HfMo2O8(0001) surface (P-3m1), O-terminated, with Mo beneath by r2SCAN+rVV10 → outward shift δz of outer O atoms with respect to mid-slab 0.02 Å
cubic GaSb, Sb_i center by r2SCAN+rVV10 with HSE06 band edges → zero-phonon line for hole capture in charge state -1 0.71 eV, relaxation energy for hole capture in charge state -1 0.10 eV, average phonon energy for hole capture in charge state -1 19 meV, S (Huang–Rhys, lower bound) for h⁺ capture at q = -1 5.1, ΔE_b (classical, nonradiative hole capture, q = -1) 0.93 eV, PL peak position for radiative hole capture by the -1 charge state 0.61 eV
MnTe2O5 (Pbcn) by r2SCAN+U → E_hull 13 meV atom⁻¹, volumetric mass density 5.21 g/cm^3, formation energy with SOC -1.413 eV atom⁻¹
SnO2 (P42/mnm), vacancy-assisted diffusion of substitutional N on O sites, rutile, q=+1 by HSE06 → migration energy along [0 0 1] 2.10 eV, energy of the highest saddle point for an impurity jump 2.10 eV
hexagonal BN, H_i–H_i center by r²SCAN → metastable transition level ε(+1/0) measured from the VBM -0.41 eV, metastable transition level ε(-1/-2) measured from the VBM 3.51 eV
w-AlN, Ga_Al center, in the growth that favours it most by r2SCAN with HSE06 band edges → formation energy with the Fermi level at midgap 0.10 eV
Ti4CN (P21/c) by r²SCAN → E_f -1.11 eV atom⁻¹
ZrMn6Ge6 (P6/mmm), (10-10) surface, ending in 2 Ge over 4 Mn and, on the other side, ending in ZrMn2Ge2 over 2 Ge by r²SCAN → surface energy averaged over both terminations 1.49 J/m², mean tensile surface stress averaged over in-plane directions 0.4 N/m
Co3SnB (Pm-3m), (110) surface, ending in half a plane of Co over CoSnB by r²SCAN → direction-averaged surface stress (tensile positive) 2.0 N/m
Pd3P2S8 (P-3m1), Br_S center, site 2d at 1/3 2/3 0.6, in the growth that favours it most by r2SCAN+rVV10 with HSE06 band edges (remark: further charges may be stable) → formation energy with the Fermi level at midgap 1.27 eV
IrIn2 (Fddd), (001) surface, ending in half a plane of In over In by r²SCAN → work function Φ 4.10 eV
GeF2(001) surface (P212121), F-terminated, with Ge beneath by r2SCAN+rVV10 → direction-averaged surface stress (tensile positive) 0.1 N/m
Ba4SeS3 (Cmmm), N on Se's site, in the growth that favours it most by r2SCAN+rVV10 with HSE06 band edges → formation energy with the Fermi level at midgap 1.42 eV
sinoite (Si2N2O), B_Si–P_Si center by HSE06 (remark: shallow levels aren't counted) → highest stable charge state 1 e
Rb2Na3ReO6 (C2/m), Mg_Na center, site 4h at 0 0.17 0.5 by r2SCAN with HSE06 band edges (remark: further charges may be stable) → zero-phonon line for hole capture in charge state 0 2.51 eV, relaxation energy for hole capture in charge state 0 0.87 eV, average phonon energy for hole capture in charge state 0 70 meV, S (Huang–Rhys, lower bound) for h⁺ capture at q = 0 12.3, ΔE_b (classical, nonradiative hole capture, q = 0) 0.78 eV, PL peak position for radiative hole capture by the 0 charge state 1.65 eV
Mo3S4 (R-3), dilute Co solute by r²SCAN (remark: it replaces Mo) → enthalpy of solution at saturation 0.72 eV, volume change 1.7 Å³ per solute atom
zincblende CdTe (F-43m), P_Te center by HSE06 (remark: shallow levels aren't counted) → lowest stable charge state -1 e
alpha-Bi2O2(SeO3), Er_Bi center, site 8d at 0.11 0.09 0.47 by r2SCAN+rVV10 with HSE06 band edges → N_unpaired (excluding 4f, q = +3) 1, N_unpaired (excluding 4f, q = +2) 0.00, N_unpaired (excluding 4f, q = 0) 0.00
wurtzite GaN, B_Ga–Ca_Ga center by r²SCAN → transition level ε(0/-1) measured from the VBM 0.54 eV
Y5Rh2O12(001) surface (C2/m), YO2-terminated, with 2 O beneath by r²SCAN → work function Φ 5.00 eV
αII-VO(PO4), Li_i center by HSE06 → transition level ε(+1/0) measured from the VBM 2.15 eV, transition level ε(+1/0) measured down from the CBM 0.95 eV
hcp Re(0001) surface (P63/mmc), Re-terminated, with Re beneath by r²SCAN → direction-averaged surface stress (tensile positive) 2.9 N/m
t-ZrO2, Cu_i center, in the growth that favours it most by r2SCAN with HSE06 band edges (remark: further charges may be stable) → formation energy at the VBM for charge state +3 -3.66 eV, formation energy at the VBM for charge state +2 -2.21 eV, formation energy at the VBM for charge state +1 0.03 eV, formation energy at the VBM for charge state 0 5.43 eV, formation energy at the VBM for charge state -1 10.07 eV
MnRu6Si5(001) surface (Cmmm), terminated by a half layer of Si, with 3 Ru beneath by r²SCAN → direction-averaged surface stress (tensile positive) 0.2 N/m
Sr2CoF6(10-2) surface (P21/c), F-terminated, with F and Sr beneath by r2SCAN+U → outward shift δz of outer F atoms with respect to mid-slab -0.37 Å
BaNbF7(001) surface (P21/m), F-terminated, with F beneath by r²SCAN → specific surface energy 0.39 J/m²
Be2TeSe (I-42d), Be_i center by HSE06 (remark: further charges may be stable) → transition level ε(+2/0) measured from the VBM 1.66 eV, transition level ε(+2/0) measured down from the CBM 1.29 eV, transition level ε(0/-1) measured from the VBM 2.93 eV, transition level ε(0/-1) measured down from the CBM 0.02 eV
maricite-type AgMgVO4, v_Mg center by r2SCAN with HSE06 band edges (remark: further charges may be stable) → no-phonon line energy for electron trapping by the defect in charge state -1 2.73 eV, structural relaxation energy after a defect of charge -1 captures an electron 0.68 eV, average phonon energy for electron capture in charge state -1 63 meV, classical electron capture barrier ΔE_b (initial charge -1) 1.54 eV, PL peak position for radiative electron capture by the -1 charge state 2.05 eV, emission FWHM at 300 K for electron capture in charge state -1 0.53 eV
inverse perovskite Ba3SiO(001) surface, terminated by 2 Ba, with Ba beneath by r2SCAN+rVV10 → energy separation of unfilled surface states below the conduction-band bottom 0.10 eV, direction-averaged surface stress (tensile positive) 0.8 N/m
alpha-Al2O3, F_O–H_i center by HSE06 (remark: a lower state of F_O–H_i(+3) may be missing) → binding energy (positive if bound) for Fermi energy at the valence band edge -0.01 eV
monoclinic HfO2 (P21/c), F on O's site next to a vacancy of O by HSE06 (remark: shallow levels aren't counted) → highest stable charge state 3 e, lowest stable charge state -2 e
Gd2Ti2O7 (Fd-3m), Gd and Ti on each other's sites, charge: 0 by r²SCAN → defect formation energy E_form of a closely spaced antisite pair 1.89 eV